{"compound": "YScPd4Sn2", "space_group": "R-3m", "system": "aluminum-for-tin substitution, on 1 of 8 sublattice sites", "method": "r²SCAN+SOC", "remark": "doubtful: it includes the strain energy of another functional's geometry", "energy of substitution [eV]": -0.31}